Calculated properties

Crystal; Symmetry; Case; Functional; Remark; Result
Ru-for-Ti substitution at the (113) twin boundary of C54-TiSi2; -; 1.4 solute atoms per nm², with a the shortest axis and c the longest; PBEsol + Landauer transport; "the same calculation in r2SCAN missed its lab check on pure metals' clean boundaries; may not be converged"; "additional specific resistance due to the solute 0.28 fΩ m²; AR 1.93 fΩ m²; 1 − T̄ (T̄ = mean electron transmission probability) 53.7 %; Landauer–Büttiker conductance per unit area 0.2779 ×10¹⁵ S/m²"
gas-phase adduct of Ti(NH2)3Cl with NH3 preceding protonolysis to Ti(NH2)4 and HCl; -; spin singlet; ωB97X-D3(BJ); -; "r(H–Cl) for the bond made in the reaction 2.97 Å; Mayer bond index of the H-Cl bond that the reaction creates 0.00"
cobalt disilicide; Fm-3m, #225; O bound to the Si vacancy, O coordinated by 1 Si and 2 Co, vacancy formation energy included, O from H2O releasing H2, removed Si referenced to elemental Si; r2SCAN+rVV10 on rescaled r2SCAN geometries; not checked against measurements; "solution energy without ZPE correction 3.38 eV; solution energy E_sol with r²SCAN ZPE 3.16 eV"
TiSi; Pnma; neutral Si vacancy, rich limits set by the pure elements or spontaneous vacancies, ignoring other compounds; DFT (r2SCAN); not checked against measurements; "E_f (Ti-rich) 1.21 eV; E_f (Si-rich) 2.82 eV"
loss of SiH3 from adsorbed Si3H8, giving SiH3SiH2* and SiH3*, on Si-terminated TaSi2(10-12) already carrying 3.9 N(CH3)2 per nm²; -; surface cell area 1.53 nm²; harmonic transition-state theory on r2SCAN+rVV10//rev-vdW-DF2; "the same calculation in rev-vdW-DF2 missed its lab check on clean surfaces' barriers; the surface itself rearranges; the layer rearranges into a higher form than its reference, and a lower one may exist; only an estimate, as no saddle converged"; log10 of the reactive sticking probability at 300 °C, assuming no blocking by the layer -10.7
gallium zinc oxide (amorphous, 2 Ga per 1 Zn); -; Ga atom (bonded to 4 O at 1.83 to 1.87 Å) (the highest in coupling of 3 such), defect-free, melt-quenched sample 6; HSE06 on r2SCAN geometries; "such values missed their lab check; a learned potential made the glass"; ⁷¹Ga quadrupole coupling constant (C_Q) 7.5 MHz
fluorinated monoclinic HfO2(-111), with 18.3 F per nm²; -; F atom (bonded to Hf of the surface) of intact adsorbed ClF3, coverage 0.76 per nm²; r2SCAN ΔSCF on r2SCAN+rVV10 geometries; "not checked against measurements; the surface is metastable, as it has a lower form; partly dissociated, with a bond stretched by over 18%; a bond of the surface opens"; "F 1s core-electron binding energy shift (ΔCEBE) from F attached to Cl by a bond of 1.71 Å in gaseous ClF3 -0.71 eV; initial-state part of the F 1s shift (relative to F bonded to Cl in gaseous ClF3, 1.71 Å from its heavy neighbour) 0.83 eV; final-state (screening) part of the F 1s shift (relative to F bonded to Cl in gaseous ClF3, 1.71 Å from its heavy neighbour) -1.54 eV"
GaN:Li,Ti (8.33 and 16.7 cat%, respectively), layered hexagonal structure with the layers fixed flat; -; fully relaxed, single Ga36Ti8Li4N48 SQS; DFT (r2SCAN); not checked against measurements; total energy relative to the wurtzite structure 294.9 meV per formula unit
one excess Fe atom in hydrogenated a-SiN at 20 at.% H; -; charge state q = -1, electron chemical potential at midgap, average over the cells' most stable sites; DD-PBE0 on r2SCAN geometries; "not checked against measurements; the glass is a bond-switching model; the glass settled further in some cells; this method may prefer other sites"; insertion energy relative to an isolated Fe atom -1.29 eV
monoclinic ZrO2; P21/c; Ta on Zr's site next to interstitial H, charge +1, spin 1/2, about C1 symmetry, nucleus: Zr with 7 O at 2.05 to 2.26 Å, 3.54 Å from the atom with the most spin; DD-PBE0 on HSE06 geometries; "hardly checked against measurements for such a metal; this charge is never the stable one; the isotropic part is numerically unsure by about 3 MHz; the isotropic part lacks core polarization"; isotropic ⁹¹Zr HFCC -6.52 MHz
H-passivated Si0.5Ge0.5(100)-2×1 surface with one H atom per dimer atom; -; those unreacted Si-H bonds that were held in place (3 per cell) around the step Si-H* + MoO2Cl2 → Si-MoO2Cl* + HCl, cell area 1.2 nm²; finite-field PBEsol; "not checked against measurements; one random arrangement of the alloy; the product may have lower forms; each bond is taken as a local mode"; ΣI_IR of their stretches (after the step, E ∥ surface normal) 19 km/mol
Rh; Fm-3m; free-standing 3.95 nm thick (111) film, 18 atomic layers, 300 K, current along [10-1], by projection on atomic spheres; DFT (r2SCAN); "magnetic here, unlike the bulk, perhaps spuriously; functionals differ widely on its moments"; percentage of ballistic conductance due to states more than 75% localized within 5 Å of the surface 2 %
clean (10-10) surface of GaN; -; "C atom (in C8H13Pt; bonded to H and 2 C; one of 2 alike) of reacted Pt(MeCp)Me3 (split into C8H13Pt (on Ga and N) and CH3 (on Ga)), adsorbed at a surface density of 1.01 × 10¹⁴ per cm²"; HSE06 ΔSCF on r2SCAN+rVV10 geometries; "its lab check passed, but had no case like this; other products may be lower"; C 1s binding energy (referenced to the vacuum level of the adsorbate-free surface, calibrated to one measured line) 289.87 eV
bare In0.5Ga0.5As(110) slab; -; etch step NF3(g) → F (on 1 In) + NF2 (on 1 As) (NF3 breaking its N-F bond), 1.46 nm² surface cell; r2SCAN+rVV10; the alloy is an ordered stand-in; "ZPE correction to the activation energy from the adsorbed state -0.03 eV; ZPE correction to ETS (referenced to the separated reactants) -0.02 eV; ZPE correction to the reactant adsorption energy 0.01 eV; ΔE_ZPE for forming the product from the separated reactants -0.02 eV"
rutile GeO2; P42/mnm; Al on Ge's site next to N on O's site, charge +1, spin 1/2, about C1 symmetry, nucleus: O with 2 Ge at 1.85 to 1.87 Å and 1 Al at 1.92 Å, 2.39 Å from the atom with the most spin; hybrid DFT (HSE06); this charge is never the stable one; "¹⁷O A-tensor eigenvalue of smallest magnitude 2.28 MHz; intermediate-magnitude principal value of the ¹⁷O hyperfine tensor 3.25 MHz; principal component of A(¹⁷O) with the largest absolute value -34.3 MHz; core contribution to the ¹⁷O Fermi contact term 10.2 MHz"
cubic boron arsenide; F-43m, #216; substitutional titanium impurity at the boron site (Ti_B), charge state -1, 2 unpaired electrons, off-site Ti resembling a vacancy-interstitial pair; DFT (r2SCAN); -; "d(Ti–B) for the 3 closest B neighboring Ti or its starting site 2.21 Å; longitudinal force constant between Ti and each of the 3 nearest B atoms neighboring it or its starting site 5.1 eV/Å²; d(Ti–As) for the 3 closest As neighboring Ti or its starting site 2.41 Å; longitudinal force constant between Ti and each of the 3 nearest As atoms neighboring it or its starting site 8.9 eV/Å²; interatomic distance between Ti and the 4th through 6th closest of the arsenic atoms adjacent to it or to its unrelaxed position 2.60 Å; radial force constant for the 4th to 6th shortest Ti–As contacts (counting As atoms neighbouring Ti or its unrelaxed site) 6.0 eV/Å²"